First-principles data

We ran MACE-MPA-0+D3(BJ) (machine-learned potential) on AsCa2PS6 in R3, #146 (+0.5% biaxial strain in the (0001) plane) and found that its lowest optical-branch frequency at the BZ center (negative for an imaginary mode) is 58.18 cm⁻¹. We ran PBEsol on Al7Sn3 in C2/m, #12 and found that its lowest optical-branch frequency at the BZ center (negative for an imaginary mode) is 37.25 cm⁻¹. We ran SevenNet-l3i5 (machine-learned potential) on CN4Ta3Zr2 in P3m1, #156 and found that its lowest optical-branch frequency at the BZ center (negative for an imaginary mode) is 60.77 cm⁻¹. When CaLa2Zn in P4/mmm, #123 (+0.8% biaxial strain in the (100) plane) is calculated with PBEsol, the lowest optical-branch frequency at the BZ center (negative for an imaginary mode) is 74.14 cm⁻¹. When half-Heusler IrSbTi is calculated with PET-OMAD-S (machine-learned potential), the lowest optical-branch frequency at the BZ center (negative for an imaginary mode) is 181.1 cm⁻¹, the directionally averaged lattice thermal conductivity κ_L at 300 K is 17.25 W/m·K and the average lattice thermal conductivity of the isotopically pure crystal at 300 K is 17.50 W/m·K. When CuAl4InO8 in R3m is calculated with HSEsol, the lowest optical-branch frequency at the BZ center (negative for an imaginary mode) is 103.2 cm⁻¹. We ran r2SCAN on CdF6Hf in Fm-3m, #225 (at 16 GPa) and found that its lowest optical-branch frequency at the BZ center (negative for an imaginary mode) is -151.7 cm⁻¹, its relative permittivity ε_r (electronic contribution, averaged over directions) is 2.068, its directionally averaged long-wavelength refractive index is 1.438 and its linear birefringence (e-ray index minus o-ray index) is 0.000. When yttrium niobate (YNbO4) in C2/m, #12 is calculated with PBEsol, the lowest optical-branch frequency at the BZ center (negative for an imaginary mode) is -29.48 cm⁻¹, the relative permittivity ε_r (electronic contribution, averaged over directions) is 4.314 and the directionally averaged long-wavelength refractive index is 2.077. We ran PET-OMat-S (machine-learned potential) on CrSbF6 in R-3 and found that its lowest optical-branch frequency at the BZ center (negative for an imaginary mode) is 53.77 cm⁻¹. When RbTaF6 in Fm-3m is calculated with PET-MAD-S 1.6 (machine-learned potential), the lowest optical-branch frequency at the BZ center (negative for an imaginary mode) is 58.04 cm⁻¹. When BrH2La in R-3m, #166 is calculated with PET-MAD-S 1.6+D3(BJ) (machine-learned potential), the lowest optical-branch frequency at the BZ center (negative for an imaginary mode) is 42.20 cm⁻¹. We ran PET-OMAD-S (machine-learned potential) on GeVZr in P4/nmm, #129 and found that its lowest optical-branch frequency at the BZ center (negative for an imaginary mode) is 119.2 cm⁻¹.